Calculations on Ni3(SeO3)3·H2O in P-1 with r²SCAN+U yield a ΔE to next VB (same spin) of 0.07 eV. With r²SCAN+rVV10, we obtain for orthorhombic MgMn3Se4 in Pmn2_1 a ΔE to next VB (same spin) of 0.21 eV. Calculations on K2MnBr4Cl2 in I4/mmm with r²SCAN+U+rVV10 yield a ΔE to next VB (same spin) of 0.21 eV. With r²SCAN+U, we obtain for trigonal AcFePtO6 in P312 a ΔE to next VB (same spin) of 0.09 eV. Calculations on cubic Sr4MnTi3O12 in Im-3m with r²SCAN+U yield a ΔE to next VB (same spin) of 0.00 eV. Calculations on Tl3Bi2NpS6 in C2/m with r²SCAN+rVV10 yield a ΔE to next VB (same spin) of 0.11 eV. With DFT (r2SCAN), we obtain for triclinic TlAc2OsO8 in P-1 a ΔE to next VB (same spin) of 1.16 eV. With r²SCAN+U, we obtain for trigonal CsFeMo2O8 in P-3 a ΔE to next VB (same spin) of 0.01 eV.